Formula & Case & Functional & Remark & Result \\
\hline
the aqueous cleavage of the Si-N bond of Si(OH)3-N(CH3)2 (a cluster model of SiCN) by HF2⁻ & 3 further explicit waters, etchant at 1 mol/L, associative path & r2SCAN-D4/SMD//B3LYP-D4 & this method missed its lab check; the change with temperature is unreliable; ωB97M-V's Si-N barriers are far below those from measured etch rates & log10(k_Eyring/s⁻¹) per bond at 80 °C with 1 mol/L etchant 8.6 \\
aqueous cleavage of the Si-O bond of Si(OH)3-OB(OH)3⁻ (a cluster model of borosilicate glass) by water & associative reaction in pure water with 3 more waters included explicitly & LC-ωPBE-D3(BJ)/SMD//B3LYP-D4 & this method missed its lab check; the change with temperature is unreliable & log10(k_Eyring/s⁻¹) per bond at 80 °C in pure water -3.6; log10(k_Eyring/s⁻¹) per bond at 160 °C in pure water -2.6 \\
breaking of the Zr-O bond in a cluster model of ZrO2, Zr(OH)3-OZr(OH)3, on reaction with H3PO4 in the aqueous phase & with 3 extra explicit water molecules and 1 M etchant, route where the new group first attaches to the metal & LC-ωPBE-D3(BJ)/SMD//B3LYP-D4 & this method missed its lab check; the change with temperature is unreliable; the metal has fewer neighbors than in many solids, so may react far more easily than its film; the metal may hold too few waters; ωB97M-V's barriers on metals are below measured ones; forms with a further bridge, which can be much lower, were left out & log10(k_Eyring/s⁻¹) per bond at 80 °C with 1 mol/L etchant 2.4; log10(k_Eyring/s⁻¹) per bond at 160 °C with 1 mol/L etchant 3.9 \\
the aqueous cleavage of the Si-H bond of Si(OSiH3)3-H (a cluster model of silicon's native oxide) by F⁻ & 3 further explicit waters, etchant at 1 mol/L, associative path & DLPNO-CCSD(T)/CBS//B3LYP-D4 plus ωB97M-V/SMD solvation & this method missed its lab check; the change with temperature is unreliable & log10(k_Eyring/s⁻¹) per bond at 80 °C with 1 mol/L etchant -2.4 \\
H3O⁺-mediated Si–O bond hydrolysis in SiF3–OSi(OH)3 (SiO2 cluster model) in aqueous solution & extra explicit waters: 3, etchant: 1 M, mechanism: associative & DLPNO-CCSD(T)/CBS//B3LYP-D4 plus ωB97M-V/SMD solvation & this method missed its lab check; the change with temperature is unreliable; probably too high, as the hydronium must stay beside the bond & log10(k_Eyring/s⁻¹) per bond at 80 °C with 1 mol/L etchant -1.4; log10(k_Eyring/s⁻¹) per bond at 160 °C with 1 mol/L etchant -0.9 \\
the aqueous oxidation of the Si-H bond of Si(SiH3)F2-H (a cluster model of silicon) by HO2⁻ & 3 further explicit waters, etchant at 1 mol/L, multistep oxidation & DLPNO-CCSD(T)/CBS//B3LYP-D4 plus ωB97M-V/SMD solvation & this method missed its lab check; the change with temperature is unreliable & log10(k_Eyring/s⁻¹) per bond at 80 °C with 1 mol/L etchant 5.1 \\
the aqueous cleavage of the Si-Ge bond of Si(GeH3)(OH)2-GeH3 (a cluster model of SiGe) by water (helped by NH3) & 3 further explicit waters, etchant at 1 mol/L, associative path & PBE0-D3(BJ)/SMD//B3LYP-D4 & this method missed its lab check; the change with temperature is unreliable; ωB97M-V's barriers for Ge and SiGe are far above those from measured etch rates & log10(k_Eyring/s⁻¹) per bond at 80 °C with 1 mol/L etchant 2.8 \\
aqueous cleavage of the Si-As bond of Si(OH)3-AsH2 (a cluster model of arsenic-doped silicon) by OH⁻ & extra explicit waters: 3, etchant: 1 M, mechanism: associative & ωB97M-V/C-PCM//B3LYP-D4 & this method missed its lab check; the change with temperature is unreliable & log10(k_Eyring/s⁻¹) per bond at 80 °C with 1 mol/L etchant 4.2 \\
the aqueous oxidation of the Si-Si bond of SiF-Si across the dimer of a nine-atom cage cut from Si(100) and capped with H (a cluster model of silicon) by H2O2 & 3 further explicit waters, etchant at 1 mol/L, multistep oxidation & r2SCAN-D4/SMD//B3LYP-D4 & this method missed its lab check; the change with temperature is unreliable & log10(k_Eyring/s⁻¹) per bond at 80 °C with 1 mol/L etchant 4.0 \\
aqueous cleavage of the B-O bond of B(OH)2-OSi(OH)3 (a cluster model of borosilicate glass) by two HF & microsolvated by 3 additional H2O, c(preassociated etchant) = 1 mol/L, associative path & PBE0-D3(BJ)/SMD//B3LYP-D4 & this method missed its lab check; the change with temperature is unreliable & log10 of the Eyring rate constant per bond (s⁻¹) at 80 °C and 1 M preassociated etchant 4.2 \\
Si–H bond cleavage by H2O in the Si(GeH3)2(SiH3)–H cluster model of SiGe in aqueous solution & associative reaction in pure water with 3 more waters included explicitly & r2SCAN-D4/SMD//B3LYP-D4 & this method missed its lab check; the change with temperature is unreliable & log10(k_Eyring/s⁻¹) per bond at 80 °C in pure water -6.1; log10(k_Eyring/s⁻¹) per bond at 160 °C in pure water -4.2 \\
Si–C scission (cluster: SiF3-CH3, model for: low-k OSG, etchant: aq. HF2⁻) & 1 further explicit water, etchant at 1 mol/L, associative path & ωB97M-V/C-PCM//B3LYP-D4 & this method missed its lab check; the change with temperature is unreliable; B3LYP-D4 and ωB97M-V disagree, so the saddle may be misplaced; with so few waters the separated reactants lie too high, so the etchant seems too reactive & log10(k_Eyring/s⁻¹) per bond at 80 °C with 1 mol/L etchant -7.8 \\
the aqueous cleavage of the Si-O bond of Si(OH)2-O in the ring Si(OH)2O(Si(OH)2O)2 (a cluster model of strained SiO2) by water & 3 further explicit waters, in pure water, associative path & r2SCAN-D4/SMD//B3LYP-D4 & this method missed its lab check; the change with temperature is unreliable & log10(k_Eyring/s⁻¹) per bond at 80 °C in pure water 1.0; log10(k_Eyring/s⁻¹) per bond at 160 °C in pure water 1.3 \\
the aqueous cleavage of the Si-O bond of Si(OH)3-OZr(OH)3 (a cluster model of a silicate of Zr) by HF & 3 further explicit waters, etchant at 1 mol/L, associative path & LC-ωPBE-D3(BJ)/SMD//B3LYP-D4 & this method missed its lab check; the change with temperature is unreliable; the metal has fewer neighbors than in many solids, so may react far more easily than its film; the metal may hold too few waters; forms with a further bridge, which can be much lower, were left out & log10(k_Eyring/s⁻¹) per bond at 80 °C with 1 mol/L etchant 2.7 \\
the aqueous cleavage of the Si-Si bond of Si(SiH3)(PH2)(OH)-SiH3 (a cluster model of silicon with phosphorus) by HF2⁻ & 3 further explicit waters, etchant at 1 mol/L, associative path & DLPNO-CCSD(T)/CBS//B3LYP-D4 plus ωB97M-V/SMD solvation & this method missed its lab check; the change with temperature is unreliable & log10(k_Eyring/s⁻¹) per bond at 80 °C with 1 mol/L etchant -0.6 \\
F⁻-assisted hydrolysis of the Si–O bond in Si(OSiH3)2F-OSiH3 (SiO2 cluster model) in aqueous solution & extra explicit waters: 3, etchant: 1 M, mechanism: associative & LC-ωPBE-D3(BJ)/SMD//B3LYP-D4 & this method missed its lab check; the change with temperature is unreliable & log10(k_Eyring/s⁻¹) per bond at 80 °C with 1 mol/L etchant 3.4 \\